r2SCAN+rVV10 run on Rb2NaTlI6 in Fm-3m finished: net magnetic moment μ = 0.00 Bohr magnetons per atom